{"compound": "Bi_Ta in a-Ta2N", "system": "mean of the per-site values", "method": "PBEsol on r2SCAN geometries", "remark": "not checked against measurements; a learned potential made the glass; only 1 site gave a value; sites were chosen for an easy hop of the host's atom", "ΔE‡ for the hop into a neighboring Ta vacancy [eV]": 0.97}
{"compound": "Zr_Ta in a-TaN", "system": "mean of the per-site values", "method": "r²SCAN", "remark": "not checked against measurements; a learned potential made the glass; some hops don't start from their lowest state; sites were chosen for an easy hop of the host's atom", "ΔE‡ for the hop into a neighboring Ta vacancy [eV]": 0.94}
{"compound": "Pt_Ta in a-Ta2N", "system": "mean of the per-site values", "method": "PBEsol on r2SCAN geometries", "remark": "not checked against measurements; a learned potential made the glass; sites were chosen for an easy hop of the host's atom", "ΔE‡ for the hop into a neighboring Ta vacancy [eV]": 0.53}
{"compound": "Sn_Ta in a-TaC", "system": "mean of the per-site values", "method": "RPBE on r2SCAN geometries", "remark": "not checked against measurements; a learned potential made the glass; some hops don't start from their lowest state; other atoms move most in some hops; some hops end in hardly any well; only 2 sites gave a value; sites were chosen for an easy hop of the host's atom", "ΔE‡ for the hop into a neighboring Ta vacancy [eV]": 0.90, "ΔQ relative to Ta self-diffusion (ΔEm − Eb, vacancy mechanism, Eb > 0 for attraction) [eV]": -1.38}
{"compound": "Ge_Ta in a-Ru50Ta50", "system": "mean of the per-site values", "method": "r²SCAN", "remark": "not checked against measurements; a learned potential made the glass; only 2 sites gave a value; sites were chosen for an easy hop of the host's atom", "ΔE‡ for the hop into a neighboring Ta vacancy [eV]": 0.48}
{"compound": "Sb_Ta in a-Ta2N", "system": "mean of the per-site values", "method": "r²SCAN", "remark": "not checked against measurements; a learned potential made the glass; only 1 site gave a value; sites were chosen for an easy hop of the host's atom", "ΔE‡ for the hop into a neighboring Ta vacancy [eV]": 1.88}
{"compound": "Rh on Ta's site in amorphous Ta39Al14N47", "system": "mean over sites", "method": "r²SCAN", "remark": "not checked against measurements; a learned potential made the glass; some hops don't start from their lowest state; sites were chosen for an easy hop of the host's atom", "ΔE‡ for the hop into a neighboring Ta vacancy [eV]": 1.47}
{"compound": "B on Ta's site in amorphous Ta4N5", "system": "mean over sites", "method": "PBEsol on r2SCAN geometries", "remark": "not checked against measurements; a learned potential made the glass; some hops don't start from their lowest state; sites were chosen for an easy hop of the host's atom", "ΔE‡ for the hop into a neighboring Ta vacancy [eV]": 0.97}